When the reaction Mg(dmae)* + F* → Mg vacancy + MgF(dmae)(g) (dmae = 2-dimethylaminoethoxide) at a top Mg atom (originally bonded to 5 F) on MgF2(110) (1.58 nm² supercell) is calculated with HSE06-D3(BJ)//r2SCAN+rVV10 (remark: not checked against measurements), the energy change on desorption of the etch product is 6.36 eV.

We ran HSE06-D3(BJ)//r2SCAN+rVV10 on the reaction Mn(C2H5)* + Cl* → Mn vacancy + MnCl(C2H5)(g) at a top Mn atom (originally bonded to 5 Cl) on MnCl2(10-14) (1.58 nm² cell) (remark: not checked against measurements) and found that its energy change on desorption of the etch product is 2.47 eV.

When the reaction Sn(OH)4* → Sn vacancy + Sn(OH)4(g) at a top Sn atom (originally bonded to 6 F) on SnF4(001) (1.65 nm² supercell) is calculated with HSE06-D3(BJ)//r2SCAN+rVV10 (remark: not checked against measurements; a state is an ion pair, not a neutral adsorbed molecule), the energy change on desorption of the etch product is 5.42 eV.

When the reaction Al(NH2)3* → Al(NH2)3(g) at the added Al atom (originally bonded to 5 F) on α-AlF3(01-12) with one extra AlF3 formula unit (1.92 nm² supercell) is calculated with HSE06-D3(BJ)//r2SCAN+rVV10 (remark: not checked against measurements), the energy change on desorption of the etch product is 4.95 eV.

When the reaction Zr(en)* + 4 F* → Zr vacancy + ZrF4(en)(g) (en = ethylenediamine) at a top Zr atom (originally bonded to 6 F) on β-ZrF4(100) (1.54 nm² cell) is calculated with r2SCAN+rVV10 (remark: not checked against measurements), the energy change on desorption of the etch product is 4.36 eV.

We ran HSE06-D3(BJ)//r2SCAN+rVV10 on the reaction Sn(CH3)3* + F* → Sn vacancy + SnF(CH3)3(g) at a top Sn atom (originally bonded to 5 O and 1 F) on fluorinated (110) surface of rutile SnO2 bearing 9.3 F atoms per nm² (1.29 nm² supercell) (remark: not checked against measurements; a state may be metastable; sensitive to the slab's thickness) and found that its energy change on desorption of the etch product is 2.51 eV.

We ran ωB97M-V//r2SCAN+rVV10 on the reaction Zr(OCH3)4* + 4 H* (on O) → Zr vacancy holding 4 H + Zr(OCH3)4(g) at a top Zr atom (originally bonded to 6 O) on clean m-ZrO2(-111) (1.33 nm² supercell) (remark: not checked against measurements; a state may be metastable) and found that its energy change on desorption of the etch product is 4.92 eV.

When the reaction PbCl* + F* → Pb vacancy + PbFCl(g) at a top Pb atom (originally bonded to 7 F) on β-phase PbF2(111) (1.35 nm² supercell) is calculated with HSE06-D3(BJ)//r2SCAN+rVV10 (remark: not checked against measurements; may include a rearrangement of the surface; the vacancy's form may be peculiar to r2SCAN+rVV10), the energy change on desorption of the etch product is 2.98 eV.